Calculated properties

Crystal & Symmetry & Case & Method & Result & experiment \\
\hline
cubic LaFe4P12 & Im-3 & uniaxial strain ε = -2.4% along [111] & PW91 & density of states within about 0.4 eV of the Fermi level 0.303 states/eV per atom & - \\
cubic nickel ditelluride & Pa-3 & - & PBE+D3(BJ) & lattice constant a 6.324 Å; density 8.242 g/cm³; mean distance to the nearest neighbour 2.605 Å; shortest distance from Ni to another atom 2.605 Å & a = 6.374 Å (pyrite, synthesized under high pressure); NiTe2 (hexagonal, P-3m1): density 7.575 g/cm³ (300 K) \\
hexagonal Cd2PH & P-6m2 & pressurized to 6 GPa & AM05 & volume 18.9 Å³ per atom & - \\
Ga5AlN6 & P31m & +4.5% biaxial strain in the (0001) plane, other dimensions held & LDA & calculated band gap 1.64 eV & - \\
tetragonal NaPb3 & P4/mmm & biaxially strained by -0.75% in the (110) plane & r2SCAN & lattice constant a 4.843 Å; lattice constant c 4.969 Å; density 9.187 g/cm³; mean distance to the nearest neighbour 3.391 Å; shortest distance from Na to its first shell of neighbours 3.391 Å; longest distance from Na to its first shell of neighbours 3.469 Å & - \\
ordered MoSe0.5S1.5 & - & two-dimensional (2D) nanosheet, in-plane εxx = εyy = +1.6% & HSE06@PBE & electron affinity 4.02 eV & - \\
beta-tin nitride & - & - & PBEsol+D3 & volume 16.8 Å³ per atom & - \\
tetragonal Au8O3S & P-42m & - & MACE-MPA-0 (machine-learned potential) & formation energy -0.03 eV per atom & - \\